{"compound": "Ba4Sc2Zr2O11", "space_group": "#123", "method": "r²SCAN", "volume [Å³/atom]": 15.3}